| formula | space group | functional | mean distance from Pt to its 11 nearest neighbours [Å] | mean distance from Co to its 11 nearest neighbours [Å] |
|---|---|---|---|---|
| CoPt2Al4 | P2/m | r2SCAN | 2.688 | 2.602 |